Simulation summary

Compound, Case, Theory, Remark, Result
the reaction Hf(NH3)Br* → Hf(NH2)Br* + H* on Hf/N-terminated HfN(100), -, RPBE//rev-vdW-DF2, this method puts whole depositions too far uphill, reaction energy (each species adsorbed separately) -1.58 eV
"hydroxylated wurtzite ZnO(10-10), with 3.0 terminal OH, 3.0 bridging OH and 3.0 H2O per nm²", "reaction O-H* + MoO2Cl2 → O-MoO2Cl* + HCl (first ligand exchange), 1.34 nm² surface cell", rev-vdW-DF2//r²SCAN+rVV10, not checked against measurements, "reaction energy (from the separated reactants to the separated products, at the best site found) -0.56 eV"
(100) silicon with a 2×1 dimer reconstruction and every dimer atom singly Br-terminated, "etch step (*Si)2SiBr2 + H2O(g) → (*Si)SiBr2(OH) + *SiH (H2O breaking the Si-Si back bond; once the site has reacted with 1 Br2), 1.18 nm² supercell", HSE06-D3(BJ)//r²SCAN+rVV10, not checked against measurements; includes the strain of a crowded layer; one ligand starts as a bridge to another atom; other bonds change too, reaction energy (from the separated reactants to the product) -1.26 eV
amorphous SiO2 with one OH group to six Si (modelled as Si36O75H6), "reaction Si-OH + CH3OH → Si-OCH3 + H2O of one molecule with one Si-OH bond, mean over 3 typical bonds", PBE0-D3(BJ) on r²SCAN+rVV10 geometries, the same calculation in r2SCAN+rVV10 missed its lab check on reaction energies; the glass is a bond-switching model, "reaction energy (from the free gas and the empty glass, with the by-product removed to the gas, negative if favourable) 0.08 eV"
"amorphous Si40C44H60 (SiC:H, [H] = 42 at.%)", "reaction Si-CH3 + HBr → Si-Br + CH4 of one molecule with one Si-CH3 bond, one 1.87 Å Si–C bond chosen for a low transition state, attacked Si bonded to 1 H and 3 C, leaving C bonded to 3 H and 1 Si at 107°, 112° and 114° to the bond", r²SCAN on r²SCAN+rVV10 geometries, the same calculation in r2SCAN+rVV10 missed its lab check on reaction energies; the glass is a bond-switching model, "reaction energy (from the free gas and the empty glass, with the by-product removed to the gas, negative if favourable) -1.20 eV"
reaction SiCl2* → SiCl* + Cl* on Si-terminated Mo3Si(110) precovered with 4.4 Cl per nm², 1.35 nm² surface supercell, r²SCAN+rVV10//rev-vdW-DF2, not checked against measurements, reaction energy (each species adsorbed separately) -0.11 eV
α-cristobalite SiO2(101) slab with 4.9 single Si–OH groups per square nanometer of surface, "reaction O-H* + BCl3 + NMe3 → O-BCl2* + NMe3·HCl (first ligand exchange), 1.63 nm² surface cell", RPBE//r²SCAN+rVV10, not checked against measurements; other bonds change too, "reaction energy (from the separated reactants to the separated products) -0.79 eV; reaction energy (from the separated reactants to the adsorbed products, before desorption) -1.25 eV; desorption energy of the gaseous product 0.46 eV"
hydrogenated amorphous silicon (a-Si:H) containing 10% hydrogen (H12Si108 supercell), "reaction Si-H + HCl → Si-Cl + H2 of one molecule with one Si-H bond, one typical site, bond length 1.5 Å, first shell of attacked Si: H 1.50 Å, Si 2.33 Å, Si 2.35 Å, Si 2.48 Å, first shell of leaving H: 1 Si", rev-vdW-DF2 on r²SCAN+rVV10 geometries, the same calculation in r2SCAN+rVV10 missed its lab check on reaction energies; a learned potential made the glass; some cells of the glass have a lower form, "reaction energy (from the free gas and the empty glass, with the by-product removed to the gas, negative if favourable) -0.49 eV"
reaction Zr(cyclo[C(CH2)CHCHCHCH])(CH3O)(MeCp)(CH3)* → Zr(CH3O)(MeCp)(CH3)* + cyclo[C(CH2)CHCHCHCH]* on Al-terminated D023-ZrAl3(110), -, optB88-vdW//rev-vdW-DF2, this method puts whole depositions too far uphill, reaction energy (each species adsorbed separately) -0.23 eV
hydroxylated bixbyite Y2O3(111) surface with a bridging OH density of 3.1 nm⁻², "reaction OH* + CF3COOH → O2CCF3* + H2O (surface group's replacement), surface cell area 1.94 nm²", HSE06-D3(BJ)//r²SCAN+rVV10, not checked against measurements, reaction energy (from the separated reactants to the separated products) -1.23 eV
the reaction Al(iPr-amd)* → Al* + iPr-amd* on Al/Cu-terminated θ-CuAl2(101), "iPr-amd: N,N'-diisopropylacetamidinate", rev-vdW-DF2, this method puts whole depositions too far uphill, reaction energy (each species adsorbed separately) 0.13 eV
"amorphous Si40O70 (SiOₓ, x = 1.75)", "reaction Si-O + HCl → Si-Cl + H-O of one molecule with one Si-O bond, at one 1.64 Å bond picked for a low product, with the attacked Si bonded to 3 O and 1 Si, and the leaving O to 2 Si at an angle of 139° to the bond", r²SCAN+rVV10, this method missed its lab check on reaction energies; the glass is a bond-switching model, "reaction energy (from the free gas and the empty glass, negative if favourable) -0.36 eV"
Zr2Al2O7 (amorphous), "reaction Al-O + HCl → Al-Cl + H-O of one molecule with one Al-O bond, at a representative 1.83 Å Al–O bond, attacked Al coordinated by 4 O, leaving O by 3 Al and 1 Zr at 92°, 101° and 110° to the bond", rev-vdW-DF2 on r²SCAN+rVV10 geometries, the same calculation in r2SCAN+rVV10 missed its lab check on reaction energies; a learned potential made the glass; other bonds change too; the search is unsure in glasses with a metal; the molecule falls apart with no barrier; the attacked bond doesn't fully break; includes a lasting rearrangement of the glass, "reaction energy (from the free gas and the empty glass, negative if favourable) 1.97 eV"
"hydroxylated monoclinic HfO2(001), with 7.6 bridging OH per nm²", "reaction O-H* + O-Ta(NtBu)(NEt2)2* → (O)2Ta(NtBu)(NEt2)* + HNEt2 (later ligand exchange; following O-H* + Ta(NtBu)(NEt2)3 → O-Ta(NtBu)(NEt2)2* + HNEt2; the grafted Ta is bonded to two O and one OH of the surface), 1.06 nm² cell", RPBE//r²SCAN+rVV10, not checked against measurements, "reaction energy (to the separated products) -0.67 eV; reaction energy (to the separated products, at the best site found) -0.87 eV; reaction energy (to the adsorbed products, before desorption) -0.60 eV; desorption energy of the gaseous product -0.07 eV"
the reaction CH3CCH2N(CH3)CH3* → N(CH3)2* + CH3CCH2* on Al-terminated Ni2Al3(10-11), -, optB88-vdW//rev-vdW-DF2, not checked against measurements, reaction energy (each species adsorbed separately) -0.62 eV
otherwise clean Ge(001)-(2×1) surface, "reaction CH3* → CH2* + H* (decomposition of an adsorbed fragment; the group's H moves to a surface Ge atom that is three or more bonds from its site) at the two atoms of one dimer (Ge-CH3 and Ge-H), surface cell area 2.56 nm²", RPBE//r²SCAN+rVV10, not checked against measurements, "reaction energy (to the product, at the best site found) 0.96 eV"